DFT results

| formula | space group | case | functional | result |
|---|---|---|---|---|
| NbCuGa | P21/m | - | DFT (r2SCAN) | unscreened plasma energy of free electrons 3.95 eV; least unscreened plasma energy over polarisations 3.45 eV; lowest plasmon 18.01 eV; sunlight absorbed by an opaque piece 44 %; daylight through a 10 nm film 21 %; width of hyperbolic range 0.00 eV |
| Mn3Ir5 | Cmmm | - | DFT (r2SCAN) | plasma frequency 4.69 eV; rms Fermi velocity 3.93 ×10⁵ m/s; resistivity times mean free path 9.90 ×10⁻¹⁶ Ω m²; lowest plasma frequency 4.30 eV; highest plasma frequency 4.97 eV; resistivity times mean free path along best axis 8.48 ×10⁻¹⁶ Ω m² |
| WMoB | Fmmm | - | DFT (r2SCAN) | volume 12.2 Å³/atom |
| C4H7N3O2S | P2/c | - | r2SCAN+rVV10 | formation energy -0.45 eV/atom |
| CuC3N2H4Cl3 | P-1 | - | r2SCAN+rVV10 | field gradient Vzz (Cu) -12.9 ×10²¹ V/m²; field gradient's asymmetry (Cu) 0.06; quadrupole coupling size (Cu) 68.6 MHz; highest NQR line (Cu) 34.3 MHz |
| TlCuNpTe3 | Cmcm | - | r2SCAN+rVV10 | mean Bader charge (Tl) 0.53 e; mean Bader charge (Cu) 0.15 e; mean Bader charge (Np) 1.66 e; mean Bader charge (Te) -0.78 e |
| SrZn2InSn | I4mm | - | DFT (r2SCAN) | nearest neighbours (Zn–In) 2.71 Å; nearest neighbours (Zn–Sn) 2.75 Å; nearest neighbours (Sr–Sn) 3.51 Å |
| CaY2Pd | P4/mmm | - | DFT (r2SCAN) | mean Bader basin volume (Ca) 20.4 Å³; mean Bader basin volume (Y) 31.7 Å³; mean Bader basin volume (Pd) 34.9 Å³ |
| Pu3Br3Cl4 | I-43d | - | r2SCAN+U | band centre from the Fermi level (filled shells, Cl 3p) -5.38 eV |
| LaB2C | R-3m | - | DFT (r2SCAN) | bulk modulus 142 GPa |
| C2H10F10N2Np2 | C2/c | - | r2SCAN+rVV10 | bulk modulus 59 GPa |
| ordered Cs0.5Rb0.5SrBi | P4mm | - | r2SCAN+rVV10 | distance to the next valence band 0.00 eV |
| BaAgAu | P-6m2 | - | DFT (r2SCAN) | mean Bader charge (Ba) 1.33 e; mean Bader charge (Ag) -0.42 e; mean Bader charge (Au) -0.90 e |
| Zr3VFe8 | R3m | - | DFT (r2SCAN) | states at the Fermi level per eV per atom of its element (Zr 4d) 0.69; states at the Fermi level per eV per atom of its element (V 3d) 1.42; states at the Fermi level per eV per atom of its element (Fe 3d) 0.59 |
| C24H22I6S6 | P-1 | - | r2SCAN+rVV10 | mean Bader basin volume (C) 10.9 Å³; mean Bader basin volume (H) 7.1 Å³; mean Bader basin volume (S) 22.8 Å³; mean Bader basin volume (I) 47.5 Å³ |
| TiPdAs | P-62m | - | DFT (r2SCAN) | states at the Fermi level per eV per atom of its element (Ti 3d) 0.31; states at the Fermi level per eV per atom of its element (Pd 4d) 0.031; states at the Fermi level per eV per atom of its element (As 4s) 0.003; states at the Fermi level per eV per atom of its element (As 4p) 0.018 |
| EuHBr | P4/nmm | - | r2SCAN+U | mean spins with what they induce (Eu) 6.99 μB |
| Cs2PdPo2 | Immm | - | r2SCAN shifted to the HSE06 gap + SOC | refractive index at long wavelengths 2.92; electronic permittivity 8.52; refractive index at 589 nm 2.57; birefringence at long wavelengths 1.200; birefringence at 589 nm 0.561; onset of direct absorption at 1 per μm 1.48 eV |
| Mg2SiS4 | I-42m | - | DFT (r2SCAN) | electron mass (in the ab plane) 1.1 m_e; electron mass (along c) 0.60 m_e |
| SrCoF4 | I4/mcm | - | r2SCAN+U | gap slope with pressure 18.8 meV/GPa; computed gap slope with log volume -1.21 eV; computed least direct gap slope with log volume -1.18 eV; log moment slope with log volume 0.06; hydrostatic bulk modulus 64.4 GPa |
| TlIn3S5 | C2/m | - | DFT (r2SCAN) | elastic constant (C46) -3.9 GPa |
| Y3Mg3Ir2Cu | P-62m | - | DFT (r2SCAN) | mean Bader charge (Y) 1.60 e; mean Bader charge (Mg) 1.38 e; mean Bader charge (Ir) -3.01 e; mean Bader charge (Cu) -2.93 e |
| Ba2CaSbO6 | R-3 | 121Sb Mössbauer parameters | DFT (r2SCAN) | isomer shift against InSb (Sb) 8.49 mm/s; quadrupole coupling (Sb) -0.02 mm/s; field gradient Vzz (Sb) 0.057 ×10²¹ V/m²; field gradient's asymmetry (Sb) 0.00 |
| Ca6Ag5Au | Cmmm | - | DFT (r2SCAN) | states at the Fermi level per eV per atom of its element (Ca 3d) 0.86; states at the Fermi level per eV per atom of its element (Ag 4d) 0.032; states at the Fermi level per eV per atom of its element (Au 5d) 0.049 |
| ordered CsGdSe0.5S1.5 | P3m1 | - | r2SCAN+rVV10 | electrons per atom (filled shells, Cs 5p) 6.0; band centre from the valence band top (filled shells, Cs 5p) -8.15 eV; electrons per atom (filled shells, Gd 5d) 1.8; electrons per atom (filled shells, Gd 4f) 7.1; band centre from the valence band top (filled shells, Gd 4f) -4.07 eV; electrons per atom (filled shells, Se 4p) 4.9 |
| M2-phase vanadium dioxide | - | - | r2SCAN+U | mean Bader charge (V) 2.24 e; mean Bader charge (O) -1.12 e |
| Ba3MgPa2O9 | P-3m1 | - | DFT (r2SCAN) | field gradient Vzz (Mg) 0.02 ×10²¹ V/m²; field gradient's asymmetry (Mg) 0.00; quadrupole coupling size (Mg) 0.096 MHz; highest NQR line (Mg) 0.029 MHz; field gradient Vzz (Pa) -3.46 ×10²¹ V/m²; field gradient's asymmetry (Pa) 0.00 |
| Ce3PrPm2N6 | C2/m | - | DFT (r2SCAN) | states at the Fermi level 0.52 per eV per atom |
| Zr2Cu2Ag | P4/mbm | - | DFT (r2SCAN) | mean Bader charge (Zr) 1.56 e; mean Bader charge (Cu) -1.15 e; mean Bader charge (Ag) -0.83 e |
| Rb2Co2PdS4 | C2/m | - | r2SCAN shifted to the HSE06 gap | refractive index at long wavelengths 2.48; electronic permittivity 6.13; refractive index at 589 nm 2.89; birefringence at long wavelengths 0.347; birefringence at 589 nm 0.659; onset of direct absorption at 1 per μm 2.27 eV |
| HoNiGe2 | Cmcm | - | DFT (r2SCAN) | volume 17.3 Å³/atom |
| CdFe2Br8 | C2/m | - | r2SCAN+U+rVV10 | energy above hull 52 meV/atom; density 4.20 g/cm³ |